formula  symmetry  theory  result
Pd4PtSb2  P4/mmm  DFT-r2SCAN  small-sphere absorption in water over the 400–700 nm range 16 μm²/μm³; small-sphere absorption in water over the 700–1350 nm range 5.8 μm²/μm³
Ca2Pd12Si7  P-3  DFT-r2SCAN  g(E_F) 0.33 per eV per atom
tetradymite-type Hf2PTe2  R-3m  r²SCAN+rVV10  electric field gradient V_zz at Te -3.51 ×10²¹ V/m²; EFG asymmetry (Te) 0.00
Ca4FeNi2C5  C2/m  DFT-r2SCAN  electron band mass 1.10 m_0
La2YIn  I4/mmm  DFT-r2SCAN  interband contribution to ε_2 at 3 eV 9.7; interband contribution to ε_2 at 5 eV 6.2
Sc2CoRu3  R-3m  DFT-r2SCAN  d_NN(Co–Ru) 2.53 Å; d_NN(Sc–Ru) 2.96 Å
Sc4AlGe7  I-4m2  DFT-r2SCAN  bare plasma frequency ω_pl 4.12 eV; root mean square (RMS) electron velocity on the Fermi surface 5.39 ×10⁵ m/s; ρλ 17.1 ×10⁻¹⁶ Ω m²; ω_p,min 2.05 eV; ω_p,max 4.83 eV; resistivity × MFP along the best axis 12.7 ×10⁻¹⁶ Ω m²
YHfCu10  Pmmm  DFT-r2SCAN  width of the energy range where the principal components of Re ε differ in sign 0.00 eV; average interband ε₂ between 800 and 2500 nm 45
Rh2TiIn  Fm-3m  DFT-r2SCAN  electron occupation of the 4d subshell per rhodium atom 8.4; occupied Rh 4d band center relative to the Fermi level -3.15 eV; electron occupation of the 3d subshell per titanium atom 2.7; occupied Ti 3d band center relative to the Fermi level -2.83 eV; electron occupation of the 5s subshell per indium atom 1.1; occupied In 5s band center relative to the Fermi level -7.14 eV
La2BiO5  P21/c  DFT-r2SCAN  mean La Bader volume 18.6 Å3; mean Bi Bader volume 17.4 Å3; mean O Bader volume 14.8 Å3
La6N3SeS2  C2/m  DFT-r2SCAN  atomic volume 22.3 Å3/atom
Y4SbTeSe2  P2/m  r²SCAN+rVV10  electron occupation of the 4d subshell per yttrium atom 2.2; electron occupation of the 5s subshell per antimony atom 1.5; occupied Sb 5s band center relative to the Fermi level -10.02 eV; electron occupation of the 5p subshell per antimony atom 3.9; occupied Sb 5p band center relative to the Fermi level -3.01 eV; electron occupation of the 5s subshell per tellurium atom 1.6